Simulation summary

| Formula | System | Theory | Remark | Result |
|---|---|---|---|---|
| Zn substituting for one Zr atom at a depth of 4.3 Å in Si-terminated ZrSi2(021) | axes c < a < b | rev-vdW-DF2 | not fully relaxed | height of Zn relative to the top atomic plane of the clean surface -4.09 Å; distance of Zn from the ideal lattice position 0.60 Å; d_min(Zn–Si) 2.44 Å; Bader effective charge of Zn 0.26 e; greatest distance moved by a host atom 0.20 Å |
| Zn_Ti in C49-TiSi2(021) (Si termination, site depth 1.0 Å) | axes a < c < b, Zn relaxes off the site | rev-vdW-DF2 | the real surface would probably be partly covered by its own adatoms | height of Zn relative to the top atomic plane of the clean surface 0.41 Å; distance of Zn from the ideal lattice position 1.99 Å; d_min(Zn–Si) 2.41 Å; d_min(Zn–Ti) 2.85 Å; Bader effective charge of Zn 0.16 e; greatest distance moved by a host atom 0.20 Å |